Computed values

Na14Mg2Te9 in P-3, sodium antisite on the magnesium site by r2SCAN+rVV10 with HSE06 band edges (remark: further charges may be stable) => (0/-) defect level above the top of the valence band 0.99 eV, (0/-) defect level below the bottom of the conduction band 2.04 eV
wolframite-type InNbO4, oxygen self-interstitial by r2SCAN with HSE06 band edges (remark: further charges may be stable) => spectral width of the emission at T = 300 K (e⁻ capture, initial q = -1) 0.81 eV
Ba3SnP3 in P21/c, arsenic-for-phosphorus substitution, Wyckoff position 4e (0.34, 0.03, 0.08), at the chemical potential limit most favorable to the defect by r2SCAN+rVV10 with HSE06 band edges => formation energy for EF in the middle of the band gap 0.07 eV
ordered PbZr0.8Ti0.2O3 in Cm, titanium vacancy defect, under the most favorable growth conditions for the defect by r2SCAN with HSE06 band edges (remark: further charges may be stable) => formation energy for EF in the middle of the band gap 0.04 eV
(010)-oriented orthorhombic perovskite BaTiO3 surface, terminated by half a plane of O over BaTiO, from the bulk band edges by HSE06 => IP 6.91 eV
Al2Ti7O15 in C2/m by r2SCAN => E_form -3.26 eV atom⁻¹
α-SnO in P4/nmm, F on O's site next to Na on Sn's site by r2SCAN => energy of the lowest-lying structure found with net charge 0 and pair distance 4.24 Å, referenced to the closest pair 0.38 eV, energy of the lowest-lying structure found with net charge 0 and pair distance 4.41 Å, referenced to the closest pair 0.24 eV
Ba2SiSe4 in P21/m, phosphorus-for-silicon substitution by r2SCAN+rVV10 with HSE06 band edges (remark: further charges may be stable) => (+/-) defect level above the top of the valence band 1.76 eV, (+/-) defect level below the bottom of the conduction band 1.49 eV